First-principles data

Task: estimate the GGA-PBEsol result for the band of the O-H stretch of OH bonded to Mo and two Zr (one mode per cell) at the reacting site after the step O-H* + MoO2Cl2 → O-MoO2Cl* + HCl on hydroxyl-covered monoclinic ZrO2(001) with 7.5 bridged OH groups per nm² (computational cell 1.1 nm² in area) (remark: the product may have lower forms).
Answer: mean length of the bonds involved in the stretch 0.976 Å

Task: estimate the r²SCAN+rVV10 result for the band of the antisymmetric N-C stretch of CH3 bonded to N (the highest in wavenumber of 3 such; one mode per cell) at the reacting site after the step Ti(NMe2)4 → Ti(NMe2)3* + NMe2* on uncovered (111) face of iridium (computational cell 1.0 nm² in area) (remark: the product may have lower forms).
Answer: mean length of the bonds involved in the stretch 1.445 Å and Cartesian IFC between the bonded atoms in the bond direction 20.2 eV/Å²

Task: estimate the GGA-PBEsol result for the band of the antisymmetric Cu-N stretch of N bonded to two C and two Cu (mixed with the skeletal bend at N bonded to two C and two Cu; one mode per cell) at the reacting site after the step SiMe3(NMe2) → SiMe3* + NMe2* on uncovered (100) face of copper (computational cell 1.0 nm² in area) (remark: the product may have lower forms).
Answer: mean length of the bonds involved in the stretch 1.983 Å

Task: estimate the GGA-PBEsol result for the band of the O-H stretch of weakly hydrogen-bonded OH bonded to Si (the lower in wavenumber of 2 such; one mode per cell) at the reacting site before the step O-HfBr3* + H → O-HfBr2* + HBr (earlier: HfBr4 binds at O-H and loses Br as HBr) on α-cristobalite SiO2(101) surface with 4.9 single silanol groups per nm² (computational cell 1.6 nm² in area).
Answer: mean length of the bonds involved in the stretch 0.986 Å

Task: estimate the r²SCAN+rVV10 result for the band of the symmetric Rh-Si stretch of Si bonded to three Rh (one mode per cell) at the reacting site after the step SiH3* → SiH2* + H* (earlier: SiH4 dissociates at its bond to H) on uncovered (111) face of rhodium (computational cell 1.0 nm² in area) (remark: two H had left the Si atom beforehand, which the equation doesn't show; the product may have lower forms).
Answer: mean length of the bonds involved in the stretch 2.298 Å and Cartesian IFC between the bonded atoms in the bond direction 7.2 eV/Å²

Task: estimate the GGA-PBEsol result for the band of the O-H stretch of hydrogen-bonded OH bonded to two Zn (one mode per cell) at the reacting site after the step O-HfCl3* + H2O → O-HfCl2(OH)* + HCl (earlier: HfCl4 binds at O-H and loses Cl as HCl) on amorphous InGaZnO4 surface with 6.9 OH groups per nm² (computational cell 1.2 nm² in area) (remark: one small patch, and a learned potential made the glass; other bonds also changed, which the equation doesn't show; the product may have lower forms).
Answer: mean length of the bonds involved in the stretch 0.996 Å

Task: estimate the GGA-PBEsol result for the band of the O-H stretch of hydrogen-bonded OH bonded to Si (the 2nd highest in wavenumber of 3 such; one mode per cell) at the reacting site after the step O-H* + HfCl4 → O-HfCl3* + HCl on OH-functionalized 4H-SiC(0001) with one group per top-layer Si atom (computational cell 1.0 nm² in area) (remark: an idealized termination; the product may have lower forms).
Answer: mean length of the bonds involved in the stretch 0.993 Å

Task: estimate the rev-vdW-DF2 result for the band of the Si-N stretch of NH2 bonded to Hf and Si (4 modes per cell) at the reacting site before the step N-HfCl(NH2)2* + NH3 → N-Hf(NH2)3* + HCl (earlier: HfCl4 binds at N-H and loses Cl as HCl, then NH3 replaces the grafted group's Cl with NH2, releasing HCl (twice)) on β-Si3N4(0001) with 6.0 NH2 and 6.0 NH per nm² (1.5 nm² cell).
Answer: mean length of the bonds involved in the stretch 1.772 Å

Task: estimate the GGA-PBEsol result for the band of the Si-H stretch of SiH bonded to three Ru (one mode per cell) at the reacting site after the step SiH3(NiPr2) → SiH3* + NiPr2* on uncovered (0001) face of ruthenium (computational cell 1.0 nm² in area) (remark: the product may have lower forms).
Answer: mean length of the bonds involved in the stretch 1.503 Å

Task: estimate the rev-vdW-DF2 result for the band of the antisymmetric Mo-O stretch of O bonded to two Al and Mo (mixed with the skeletal bend at Al bonded to six O; one mode per cell) at the reacting site before the step O-H* + (O)2MoF4* → (O)3MoF3* + HF (earlier: MoF6 binds at O-H and loses F as HF, then the grafted group loses F as HF to another O-H) on hydroxyl-terminated α-Al2O3(0001) (15.3 μ-OH/nm²) (computational cell 1.4 nm² in area).
Answer: mean length of the bonds involved in the stretch 1.858 Å

Q: What does r²SCAN+rVV10 give for the band of the C-C stretch of CH3 bonded to C (mixed with the bend of CH bonded to two C and two Mo; C-C stretch of C bonded to three C and Mo; one mode per cell) at the reacting site after the step Pt(MeCp)Me3 → Pt(MeCp)Me2* + Me* on uncovered (110) face of molybdenum (computational cell 1.1 nm² in area) (remark: other bonds also changed, which the equation doesn't show; the product may have lower forms)?
A: The mean length of the bonds involved in the stretch is 1.499 Å, the Cartesian IFC between the bonded atoms in the bond direction is 20.2 eV/Å² and the portion of the band attributable to the stated motion is 35 %.

Q: What does GGA-PBEsol give for the band of the Si-H stretch of SiH bonded to Ge and two Si (one mode per cell) beside the reacting site before the step SiH3CH3(g) → SiH2CH3* + H* (at two bonded surface atoms (bare Ge and bare Ge)) on otherwise H-covered Si(110) (1.3 nm² cell)?
A: The mean length of the bonds involved in the stretch is 1.513 Å.